HSE gives Ta₂Si₃C₄Ge (#119) (ε_biax = -1.5% in the (110) plane) a calculated energy gap of 0.00 eV. HSE gives RuIr2Si2 (P-3m1) a calculated energy gap of 0.00 eV. HSE gives GaNi₂Co (#123) (uniaxial [001] strain of -1%) a calculated energy gap of 0.00 eV. HSE gives SrFeIrP2 (I-4m2) a calculated energy gap of 0.00 eV. HSE gives Ba2Ag2SeTeF2 (P4mm) a calculated energy gap of 2.20 eV. GGA-PBEsol predicts that ZrHf₃Sc (#8) has a calculated energy gap of 0.00 eV. HSE gives rock salt lead selenide (uniaxial ε_[111] = -3.6%, ε⊥ = 0) a calculated energy gap of 0.39 eV. In the lab, unstrained PbSe (cubic, Fm-3m) shows a band gap of 0.28 eV (direct). GW (G0W0@PBE) gives rock-salt BaTe (Fm-3m) (at 1 GPa) a calculated energy gap of 2.39 eV.